DFT results

According to DFT-LDA, BaPtSi3 (space group I4mm) has a formation energy of -0.69 eV per atom. At the r²SCAN level, GaGe2SbSe5 (space group P3m1) (remark: doubtful: it includes the strain energy of another functional's geometry) shows a formation energy of -0.26 eV per atom. According to r²SCAN, HfIr2Cu (space group I4/mmm) has a formation energy of -0.54 eV per atom. According to BLYP+D3, LuAlO3 (space group Imma) (remark: doubtful: it includes the strain energy of another functional's geometry) has a formation energy of -3.58 eV per atom. According to AM05, La3BiSe3 (space group C2/m) (remark: doubtful: it includes the strain energy of another functional's geometry) has a formation energy of -1.63 eV per atom. According to HSE, InB3N4 (space group Cm) has a formation energy of -0.55 eV per atom. According to GGA-PBEsol, SrZn2GaGe (space group Imm2) has a formation energy of -0.39 eV per atom. At the GGA-PBEsol level, Hg4MgSe2Te3 (space group Imm2) shows a formation energy of -0.33 eV per atom.